Computed values

hybrid DFT (HSE06) predicts that orthorhombic Ba3 O4 Sn1 (space group No. 38) has a crystal density of 6.127 g/cm³, a mean nearest-neighbour distance of 2.418 Å, a cell parameter along the b axis of 7.944 Å, a unit-cell edge length c of 7.750 Å and a Sn-site bond length averaged over the 2 nearest neighbours of 2.038 Å.
r2SCAN+D3(BJ) gives monoclinic Sb1 Se2 (space group No. 5) a hole effective mass m<sub>h</sub>* harmonically averaged over directions of 0.246 m0.
rev-vdW-DF2 gives Zr3PtS2Se6 (space group P2/m) an atomic volume of 23.5 Å3/atom.
evGW0@r2SCAN gives rhombohedral Ag6 As1 O8 P1 (space group No. 146) ((10-10)-plane biaxial strain: -4.5%) (remark: doubtful: the cells may differ in a second way, such as a distortion that only some of them made, so their differences needn't come from the stated change) a calculated E<sub>gap</sub> of 1.68 eV.